reaction RuBr₂(CO)₃(g) → RuBr(CO)₃(g) + Br(g) by PBE0-D3(BJ)//ωB97X-D3(BJ) (remark: not checked against measurements) -> bond dissociation energy at 0 K 2.52 eV
reaction PdH₂(g) → PdH(g) + H(g) by ωB97M-V//ωB97X-D3(BJ) (remark: not checked against measurements; a species has a lower, rearranged form) -> bond dissociation energy at 0 K 1.08 eV